Computed values

Task: estimate the ωB97M-V//r2SCAN+rVV10 result for the reaction Zn(CH3)2(g) → ZnCH3* + CH3* (dissociative adsorption; ZnCH3 goes to the As atom and CH3 to the Ga atom) at two top atoms that face each other across a trough (bare Ga and bare As) on bare GaAs(110) (1.35 nm² supercell) (remark: not checked against measurements).
Answer: reactant adsorption energy (negative if bound) -0.68 eV and E(product) − E(separated reactants) -0.88 eV

Task: estimate the RPBE//r2SCAN+rVV10 result for the reaction N-H* + Ti(NMe2)4 → N-Ti(NMe2)3* + HNMe2 (first ligand exchange) on Si(100)-(2×1) with one Si–NH$_2$ and one Si–H on every dimer (same-side NH$_2$ ordering along the row) (cell area 1.18 nm²) (remark: not checked against measurements).
Answer: E$_{ads}$ before reaction (negative = bound) 0.54 eV, reaction energy from separated reactants to separated products 0.25 eV, energy of the adsorbed products relative to the separated reactants, prior to desorption 1.38 eV and ΔE for desorption of the volatile product -1.13 eV

Q: What does DD-PBE0 on r2SCAN geometries give for one Y interstitial in phosphorus-doped silica glass with one P per eight Si (q = +1 e, averaged over the simulation cells) (remark: not checked against measurements; the glass is a bond-switching model; a lower path may be missing)?
A: The E$_m$ (10 Å, from lowest-energy site) is 5.20 eV.

Task: estimate the rev-vdW-DF2 on r2SCAN+rVV10 geometries result for one Si atom on free-standing pristine graphene (at the transition state for passing through) (remark: bonds of the sheet break open).
Answer: μ$_{anti}$,max (PAW sphere) 0.09 μB and max. local moment magnitude (PAW sphere) 0.18 μB

Task: estimate the GGA-PBEsol result for the band of the Si-O stretch of OH bonded to Si (mixed with the bend of OH bonded to Si; motion of the slab's own bonds; 6 modes per cell) at the reacting site before the step O-H* + SiMe2(NMe2)2 → O-SiMe2(NMe2)* + HNMe2 on hydroxylated (101) face of α-cristobalite SiO$_2$ with 4.9 OH nm⁻² present as single silanols (1.6 nm² surface cell) (remark: not checked against measurements; rough, from few k-points).
Answer: in-plane IR intensity per cell (x + y) 740 km/mol

Task: estimate the LC-ωPBE-D3(BJ)/SMD//B3LYP-D4 result for Ti-O bond breaking by H2O in the water-solvated Ti(OH)$_3$-OTi(OH)$_3$ cluster model of TiO$_2$ (hydrolytic cleavage in neat water with 2 additional explicit waters) (remark: this method missed its lab check; includes the metal's uptake of water; the metal may hold too few waters; forms with a further bridge, which can be much lower, were left out).
Answer: Gibbs free energy of the reactant complex relative to the separated reactants at 25 °C 12.5 kJ mol⁻¹, activation free energy ΔG‡ for breaking the Ti-O bond at 25 °C (referenced to infinitely separated reactants) 49.4 kJ mol⁻¹ and ΔG of the product complex vs. separated reactants (25 °C) 39.8 kJ mol⁻¹

Task: estimate the r²SCAN result for an O atom (bonded to 1 Ga and 3 Zn; 2.71 Å from the defect) at an O vacancy holding one H (charge +1; as H on metal; the missing O was bonded to 4 Zn; nearest metals Zn at 1.9 Å, Zn at 2.0 Å, Zn at 2.0 Å, Zn at 2.4 Å and Zn at 3.1 Å) in amorphous oxide of Ga and Zn in the atomic ratio 1:5 (remark: not checked against measurements; a learned potential made the glass; without the cell's charged background, about 0.2 eV higher per unit of positive charge; with the core hole its sign may differ).
Answer: initial-state ΔBE(O 1s) vs. the O mean in the defect-free film -0.14 eV and defect-induced initial-state shift in the O 1s binding energy of the same atom -0.10 eV

Q: What does optB86b-vdW on r2SCAN geometries give for La migration by the vacancy mechanism in PtAl2 [Fm-3m] (on Al's site, paired with a vacancy of Al) (remark: not checked against measurements; may not be converged with the cell's size; the host rearranges differently round the pair and the lone vacancy)?
A: The binding energy of the solute–vacancy pair (positive values mean binding) is 1.40 eV.

Q: What does TASK on r2SCAN geometries give for bulk Si (Fd-3m) containing Mn_Si defects at a site fraction of 0.781% (3.9×10²⁰ cm⁻³) (without spin-orbit coupling, periodic arrangement of neutral dopant atoms, undoped bulk r2SCAN cell dimensions) (remark: not checked against measurements; its carriers are neither clearly free nor bound; the valence band edge is ill-defined)?
A: The computed centroid of the lowest majority-spin in-gap impurity band above the VBM is 0.10 eV, the computed bottom of the lowest majority-spin impurity band in the gap, above the valence band edge is -0.04 eV, the computed top of the lowest majority-spin impurity-derived gap band above E$_v$ is 0.61 eV, the filling of the lowest majority-spin dopant-induced band inside the gap is 92 %, the Mn weight of the lowest majority-spin impurity band in the band gap is 29 % and the Mn neighbor projection of the lowest majority-spin in-gap impurity band is 28 %.

Task: estimate the binary-encounter-Bethe (BEB) theory on G0W0 levels//ωB97X-D3(BJ) result for gaseous IrFCl3 (name: trichlorofluoroiridium) (remark: not checked against measurements).
Answer: electron collisional ionisation rate coefficient in a Maxwellian plasma with kT_e = 2 eV 2.4e-16 m³/s, electron collisional ionisation rate coefficient in a Maxwellian plasma with kT_e = 3 eV 2.5e-15 m³/s, electron collisional ionisation rate coefficient in a Maxwellian plasma with kT_e = 5 eV 1.9e-14 m³/s and electron collisional ionisation rate coefficient in a Maxwellian plasma with kT_e = 10 eV 1.1e-13 m³/s

Task: estimate the RPBE result for W bicrystal (bcc) with C interstitial at its asymmetric Σ27 (1 $\bar{4}$ 1)/($\bar{1}$1 $\bar{4}$ 5) boundary, 35.4° (position 26 in the MLIP stability order of 77 sites (most stable = 1), coverage of 0.78 solute atoms per nm²) (remark: not checked against measurements).
Answer: segregation energy vs. lowest-energy bulk site in W (E$_{seg}$ < 0: bound) -1.64 eV

Q: What does PBEsol on r2SCAN+rVV10 geometries give for polar o-phase (Pca21) ZrO$_2$(001) with RhAl(110) top and bottom contacts shorted together (8 cation planes thick, CsCl-type RhAl strained to fit the film, abrupt single-domain model, polarization counted from cubic fluorite, polarized from bottom to top, with one O moved from the film's outermost layer into the electrode at the top interface, one per 80 Å², neutral cell) (remark: the same calculation in r2SCAN+rVV10 missed its lab check; an electrode reconstructed; the defect may be spread over several sites; includes a slide or shear of the stack)?
A: The energy with that O displaced into the electrode, relative to leaving it in place is 2.56 eV.

Q: What does GGA-PBEsol give for monoclinic HfO$_2$, space group P21/c, with Al on 3.12% and P on 3.12% of cation sites (σ = 0, single SQS configuration, Hf$_{30}$AlPO$_{64}$) (remark: not checked against measurements; a more distorted form of the stress-free polar phase is lower)?
A: The energy difference from the polar Pca2_1 phase, E − E(Pca2_1) is -59.6 meV per formula unit.

Task: estimate the r2SCAN with semicore states result for a Ga atom (bonded to 4 O at 1.83 to 1.87 Å) (the lower in coupling of 2 such) in amorphous In-Ga oxide (In:Ga = 1:2) (defect-free, quenched sample 6) (remark: such values missed their lab check; a learned potential made the glass).
Answer: C_Q(⁷¹Ga) -14.1 MHz

Task: estimate the r²SCAN result for Ca-substituted polar orthorhombic Hf$_{0.25}$Zr$_{0.75}$O$_2$ with Ca on 3.12% of cation sites and 1.56% of the O sites vacant to compensate it (stress-free, one Zr$_{24}$Hf$_7$CaO$_{63}$ SQS, homogeneous ferroelectric reversal, oxygen shifting across the cation planes via the Pbcm phase) (remark: not checked against measurements).
Answer: switching barrier E$_b$ 150.2 meV per formula unit, energy offset of the reversed-polarization state from the starting state, without dopant migration 0.2 meV per formula unit and P$_s$ along c (ΔP/2) 66.7 μC/cm2

Q: What does r²SCAN give for Mn migration by the interstitial mechanism in RhSi [Pnma] (axes b < a < c)?
A: The Bader charge of Mn in the lowest-energy configuration is 0.35 e, the magnetic moment of Mn in the lowest-energy state is 2.88 μB, the ΔV$_{rel}$ (ground state) is 16.7 Å^3, the shortest Mn-Si distance in the lowest-energy state is 2.21 Å and the shortest Mn-Rh distance in the lowest-energy state is 2.47 Å.